First-principles data

optB86b-vdW predicts that ScPb$_{2}$TaO$_{6}$ in No. 123 (remark: doubtful) has a hole mass (harmonic mean over directions) of 0.501 m_e.